{"formula": "SiHI(a) → SiH(a) + I(a) on the Mo(321) facet", "xc": "r2SCAN+rVV10//rev-vdW-DF2", "remark": "the same calculation in rev-vdW-DF2 missed its lab check; the saddle is mainly another motion than the bond's breaking", "forward activation barrier from the adsorbed reactant [eV]": 0.15}
{"formula": "atomic oxygen occupying a subsurface interstice of cobalt/silicon-terminated CoSi(100)", "case": "1.3 O atoms/nm², lowest-energy site within 2.15 Å below the surface", "xc": "BEEF-vdW on rescaled rev-vdW-DF2 geometries", "remark": "the same calculation in rev-vdW-DF2 missed its lab check on pure metals", "ΔE vs. O(ads) [eV]": 2.90}
{"formula": "gas-phase dissociation tBuCl → CH3CClCH3 + CH3", "case": "parent molecule: tert-butyl chloride", "xc": "PBE0-D3(BJ)//ωB97X-D3(BJ)", "remark": "not checked against measurements", "dissociation energy at 0 K [eV]": 3.49}
{"formula": "CH₃(ads) on Ru(10-15)", "xc": "r2SCAN+rVV10//rev-vdW-DF2", "remark": "the same calculation in rev-vdW-DF2 missed its lab check", "E_ads (negative if bound) [eV]": -2.60, "reaction energy of formation from gaseous CH₄ and gaseous H₂ [eV]": -0.26}
{"formula": "ZnO (zinc(II) oxide)", "case": "interstitial Fe atom", "xc": "r2SCAN with HSE06 band edges", "remark": "a lower state may be missing; an unsure finite-size correction", "zero-phonon line energy E_ZPL for capture of an electron by the defect with charge +3 [eV]": 1.47, "reorganization energy for electron capture by the q = +3 defect [eV]": 0.96}
{"formula": "dissociative electron attachment to gas-phase PtF₄ yielding PtF₃⁻ + F", "xc": "B2GP-PLYP-D3(BJ)//ωB97X-D3(BJ)", "remark": "not checked against measurements", "thermodynamic threshold energy at 0 K [eV]": -0.90}
{"formula": "fcc Ir(111)/C/fcc Ir(111) junction with 12.1 C atoms per nm²", "case": "bottom-to-top order, close-packed directions parallel, both leads aligned", "xc": "LAK + Landauer transport", "remark": "the same calculation in r2SCAN missed its lab check on sharp joins of pure metals; an idealized interface; a lower structure may exist", "specific resistance (resistance × area) [fΩ m²]": 1.50, "average reflection probability R [%]": 73.6, "Landauer–Büttiker conductance per unit area [×10¹⁵ S/m²]": 0.4903}
{"formula": "gaseous Rh(OAc)", "case": "name: (acetato)rhodium", "xc": "ωB97M-V//ωB97X-D3(BJ)", "remark": "not checked against measurements; a ground state's spin is unsure", "adiabatic electron affinity Eea [eV]": 0.80, "VDE of the anion [eV]": 1.17}
{"formula": "amorphous oxide of In and Zn in the atomic ratio 5:1", "case": "O atom (neighbours In at 2.10 Å (which has 5 O), In at 2.13 Å (5 O), In at 2.14 Å (5 O), Zn at 2.41 Å (5 O); 2.88 Å from the defect) at an O vacancy holding one H (charge +1; as H on metal; the missing O was bonded to 4 In; nearest metals In at 2.0 Å, In at 2.2 Å, In at 2.8 Å, In at 3.0 Å and In at 3.6 Å)", "xc": "DFT-r2SCAN", "remark": "not checked against measurements; a learned potential made the glass; without the cell's charged background, about 0.2 eV higher per unit of positive charge; with the core hole its sign may differ", "initial-state oxygen 1s core-electron binding energy minus its mean value in the film without defects [eV]": 0.14, "initial-state ΔBE(O 1s) vs. the same atom without the defect [eV]": 0.27}
{"formula": "gas-phase dissociation GaMe2(vinyl) → GaMe(vinyl) + CH3", "xc": "r2SCAN-D4//ωB97X-D3(BJ)", "remark": "not checked against measurements", "dissociation energy at 0 K [eV]": 3.01}
{"formula": "gas-phase reaction CH3CH2OH + Si(OH)3(Si(OH)3) → SiH(OH)3 + Si(OH)3(OCH2CH3)", "case": "second reactant: a molecular model of an oxygen vacancy, which is an Si-Si bond; surface modeled: silica", "xc": "r2SCAN-D4//ωB97X-D3(BJ)", "remark": "not checked against measurements", "enthalpy change from reactants to products at 298 K [kJ mol⁻¹]": -139.0}
{"formula": "reactant complex of the gas-phase protolysis Ti(N(CH3)2)4 + HCOOH → Ti(N(CH3)2)3(HCOO) + HN(CH3)2", "case": "multiplicity: singlet", "xc": "ωB97X-D3(BJ)", "interatomic distance R(Ti-N) for the bond cleaved during the reaction [Å]": 2.00, "bond order (Mayer) of the Ti–N bond broken on going from reactants to products": 0.67, "interatomic distance R(H-O) for the bond cleaved during the reaction [Å]": 1.04, "bond order (Mayer) of the H–O bond broken on going from reactants to products": 0.79, "Ti–O distance (bond formed in the reaction) [Å]": 3.72, "Mayer bond order (MBO) of the Ti–O bond created during the reaction": 0.07}